Simulation summary

r2SCAN+rVV10, against HSE06's band edges gives interstitial H in hexagonal GaTe (P63/mmc) a defect's donor level, below the conduction-band bottom of 0.65 eV, a defect's acceptor level, above the valence-band top of 0.24 eV, a defect's deepest level, from the nearer band edge of 0.24 eV and a formation energy of interstitial H⁺ at the valence-band top of 1.48 eV. DFT-r2SCAN predicts that tetragonal Ni2Th13O24 (P4/mmm, tetragonal) has a volume of 15 Å³/atom. DFT-HSE06 predicts that tetragonal CaMgBe2Te4 (I-4, tetragonal) has a theoretical least direct gap of 2.56 eV. DFT-r2SCAN gives the (10-1) monoclinic AcVO3 surface (C2/c, monoclinic) an ionization energy of 3.7 eV. DFT-HSE06 predicts that tetragonal ordered LiMg0.5Cd0.5AlP2 (I-4, tetragonal) has a theoretical band gap of 2.2 eV. DFT-HSE06 gives orthorhombic CaO3 (Aea2, orthorhombic) a theoretical least direct gap of 4.68 eV. OFR2 predicts that Ca3Ag2Ga9 (Immm) has a volume of 19 Å³/atom. r2SCAN+U predicts that orthorhombic Y7AlW8O32 (Fmmm, orthorhombic) has a formation energy of -2.9 eV/atom. r2SCAN+rVV10 predicts that Ba2Sr2Bi2I (R-3m) has a density of 5.41 g/cm³, a cohesive energy of 3.39 eV/atom and a states at Fermi level of 0.406 per eV per atom. r2SCAN+rVV10 predicts that the (010) orthorhombic ordered Cd0.5Zn0.5Te surface (Pna21, orthorhombic) has a surface energy of 0.4 J/m2. DFT-HSE06 predicts that TaVO5 (Pnma) has a theoretical least direct gap of 3.57 eV. DFT-r2SCAN gives layered perovskite strontium pyroniobate (Cmc21, orthorhombic) a theoretical band gap of 3.2 eV. When it is measured, the band gap is 4.1 eV ((110) layered perovskite). DFT-r2SCAN predicts that Hf2TiN3 (P-3m1) has a bulk modulus of 275 GPa. DFT-r2SCAN gives monoclinic tritin tetroxide (Sn3O4) (P21/c, monoclinic) a formation energy of -1.6 eV/atom. r2SCAN+rVV10 predicts that orthorhombic NiGeO4 (Pnma, orthorhombic) has a volume of 9 Å³/atom. HSE06, as a correction to r2SCAN+rVV10 gives the (102) triclinic InVO2F4 surface (P-1, triclinic) an ionisation energy by HSE06 of 9.80 eV and an electron affinity by HSE06 at the most stable face of 5.40 eV. DFT-r2SCAN gives SrRuGe3 (I4mm) a volume of 20 Å³/atom. DFT-PBEsol gives the (102) orthorhombic Ta6NbVP8 surface (Pmm2, orthorhombic) a surface energy of 2.6 J/m2. DFT-r2SCAN gives hexagonal Ti9Si2C8 (P63/mmc, hexagonal) a density of 4.58 g/cm³, an energy above competing phases of 31 meV/atom, a cohesive energy of 6.80 eV/atom and a states at Fermi level of 0.23 per eV per atom. r2SCAN+U predicts that tetragonal CuNiVO4 (P4122, tetragonal) has a largest atomic moment of 1.64 μB, a magnetisation of 0.33 T, a size of the spin polarisation at Fermi level of 100 % and a lead of parallel spins over the best other order of 7 meV per magnetic atom. DFT-HSE06 predicts that monoclinic PbMg39O40 (C2/m, monoclinic) has a theoretical band gap of 4.1 eV. r2SCAN+rVV10 predicts that the (100) surface of Rh2IrS4 (C2/m) has a work function of 5.8 eV. DFT-r2SCAN gives trigonal Rb2TlPt3Ir3B7N7Te12 (P3, trigonal) an electronic permittivity by r2SCAN of 11.54. DFT-HSE06 predicts that tetragonal YPaO4 (I41/amd, tetragonal) has a theoretical least direct gap of 4.70 eV.